DFT results

- atomistic model 2 of SiO2 on the (001) surface of silicon, O atom (bonded to 2 Si at 1.59 to 1.62 Å with an angle of 144°; 1.7 Å from the defect's centre; 0.2 Å into the amorphous SiO2 from the interface) at a regular Si-Si bond with added Cl (charge -1; 1.1 Å into the Si from the interface) in a stack: DFT-HSE06 (remark: one small model of the interface; the passivant doesn't stay bonded at the defect) q_O (IAO, ground state) -0.91 e